4H-SiC (space group P63mc), Ga on Si's site next to a vacancy of C, in its lowest form at each charge by HSE06 (remark: not checked against measurements) → charge-state transition level (−1/0) referenced to the VBM 2.50 eV, pressure coefficient of ε(0/-1) − E_V -3 meV/GPa, rate of change with pressure of E_C − E_T for the (0/-1) level 5 meV/GPa